| Crystal | Case | Theory | Remark | Quadrupole coupling C_Q of ¹⁷O [MHz] |
|---|---|---|---|---|
| glassy InGaZnO4 | O atom (bonded to 3 Ga; 2.70 Å from the defect) at an O vacancy holding one H (charge +1; as H on metal; the missing O was bonded to 1 In, 2 Ga and 1 Zn; nearest metals Ga at 1.9 Å, Zn at 2.1 Å, In at 2.3 Å, Ga at 2.5 Å and Ga at 2.9 Å) | LAK on r2SCAN geometries | such values missed their lab check; a learned potential made the glass | 5.21 |